clean Si(001)-2x1 with its in-plane lattice constant changed by −1.5%, reaction Ge (adatom) + Si (top layer) → Ge (top layer) + Si (adatom) (incorporation of an adatom), surface supercell of 2.29 nm² | RPBE//r2SCAN+rVV10 (remark: not checked against measurements) | reaction energy for incorporation (negative = exothermic) 0.06 eV